{"formula": "Ca + Hf system (two neutral atoms in free space)", "case": "state: lowest found, energy reference: free atoms", "xc": "scalar-relativistic PBE0", "remark": "not checked against measurements; lacks spin-orbit coupling, which matters here", "interaction energy (2.8 Å apart) [eV]": -0.294}
{"formula": "an isolated pair of neutral Ar and Ba atoms", "case": "lowest electronic state found, relative to the separate atoms", "xc": "scalar-relativistic MP2", "remark": "not checked against measurements", "interaction energy (0.9 Å apart) [eV]": 273.1, "interaction energy (1 Å apart) [eV]": 191.3, "interaction energy (1.1 Å apart) [eV]": 134.7, "interaction energy (1.2 Å apart) [eV]": 94.41, "interaction energy (1.3 Å apart) [eV]": 67.12, "interaction energy (1.4 Å apart) [eV]": 48.62}
{"formula": "an isolated pair of neutral Nb and Hf atoms", "case": "lowest electronic state found, relative to the separate atoms", "xc": "scalar-relativistic Hartree-Fock", "remark": "not checked against measurements; lacks spin-orbit coupling, which matters here", "interaction energy (1.8 Å apart) [eV]": 5.323, "interaction energy (2 Å apart) [eV]": 2.352, "interaction energy (2.2 Å apart) [eV]": 1.200}
{"formula": "Li + Tc system (two neutral atoms in free space)", "case": "state: lowest found, energy reference: free atoms", "xc": "scalar-relativistic Hartree-Fock", "remark": "not checked against measurements", "interaction energy (0.8 Å apart) [eV]": 67.16, "interaction energy (0.9 Å apart) [eV]": 42.98, "interaction energy (1 Å apart) [eV]": 27.87, "interaction energy (1.1 Å apart) [eV]": 18.56, "interaction energy (1.2 Å apart) [eV]": 12.91, "interaction energy (1.3 Å apart) [eV]": 9.468}
{"formula": "an isolated pair of neutral Ni and Ge atoms", "case": "lowest electronic state found, relative to the separate atoms", "xc": "scalar-relativistic ωB97M-V", "remark": "not checked against measurements", "interaction energy (1.2 Å apart) [eV]": 34.40, "interaction energy (1.3 Å apart) [eV]": 20.45, "interaction energy (1.4 Å apart) [eV]": 11.58, "interaction energy (1.5 Å apart) [eV]": 6.033, "interaction energy (1.6 Å apart) [eV]": 2.575, "interaction energy (1.8 Å apart) [eV]": -0.755}
{"formula": "As + Xe system (two neutral atoms in free space)", "case": "state: lowest found, energy reference: free atoms", "xc": "scalar-relativistic r2SCAN", "remark": "not checked against measurements", "interaction energy (1.3 Å apart) [eV]": 68.25, "interaction energy (1.4 Å apart) [eV]": 47.42, "interaction energy (1.5 Å apart) [eV]": 32.92, "interaction energy (1.6 Å apart) [eV]": 22.81, "interaction energy (1.8 Å apart) [eV]": 10.96, "interaction energy (2 Å apart) [eV]": 5.393}
{"formula": "C + Lu system (two neutral atoms in free space)", "case": "state: lowest found, energy reference: free atoms", "xc": "scalar-relativistic r2SCAN", "remark": "not checked against measurements", "interaction energy (0.5 Å apart) [eV]": 646.8, "interaction energy (0.6 Å apart) [eV]": 359.6, "interaction energy (0.7 Å apart) [eV]": 206.2, "interaction energy (0.8 Å apart) [eV]": 118.2, "interaction energy (0.9 Å apart) [eV]": 67.57, "interaction energy (1 Å apart) [eV]": 38.59}
{"formula": "Li + Lu system (two neutral atoms in free space)", "case": "state: lowest found, energy reference: free atoms", "xc": "scalar-relativistic LDA", "remark": "not checked against measurements", "interaction energy (0.4 Å apart) [eV]": 669.1, "interaction energy (0.45 Å apart) [eV]": 479.1, "interaction energy (0.5 Å apart) [eV]": 349.3, "interaction energy (0.6 Å apart) [eV]": 196.2, "interaction energy (0.7 Å apart) [eV]": 118.0, "interaction energy (0.8 Å apart) [eV]": 74.30}
{"formula": "K + Kr system (two neutral atoms in free space)", "case": "state: lowest found, energy reference: free atoms", "xc": "scalar-relativistic ωB97M-V", "remark": "not checked against measurements", "interaction energy (1.2 Å apart) [eV]": 69.50, "interaction energy (1.3 Å apart) [eV]": 50.59, "interaction energy (1.4 Å apart) [eV]": 37.54, "interaction energy (1.5 Å apart) [eV]": 27.75, "interaction energy (1.6 Å apart) [eV]": 20.42, "interaction energy (1.8 Å apart) [eV]": 10.93}
{"formula": "Se + Kr system (two neutral atoms in free space)", "case": "state: lowest found, energy reference: free atoms", "xc": "scalar-relativistic PBE0", "remark": "not checked against measurements", "interaction energy (0.7 Å apart) [eV]": 617.0, "interaction energy (0.8 Å apart) [eV]": 371.6, "interaction energy (0.9 Å apart) [eV]": 237.4, "interaction energy (1 Å apart) [eV]": 157.2, "interaction energy (1.1 Å apart) [eV]": 105.5, "interaction energy (1.2 Å apart) [eV]": 70.86}
{"formula": "an isolated pair of neutral S and Ti atoms", "case": "lowest electronic state found, relative to the separate atoms", "xc": "scalar-relativistic MP2", "remark": "not checked against measurements", "interaction energy (0.15 Å apart) [eV]": 12026.0, "interaction energy (0.2 Å apart) [eV]": 6897.9, "interaction energy (0.25 Å apart) [eV]": 4416.0, "interaction energy (0.3 Å apart) [eV]": 2967.8, "interaction energy (0.35 Å apart) [eV]": 2022.4, "interaction energy (0.4 Å apart) [eV]": 1425.4}
{"formula": "Si + S system (two neutral atoms in free space)", "case": "state: lowest found, energy reference: free atoms", "xc": "scalar-relativistic r2SCAN", "remark": "not checked against measurements", "interaction energy (1.5 Å apart) [eV]": -0.310, "interaction energy (1.6 Å apart) [eV]": -3.326}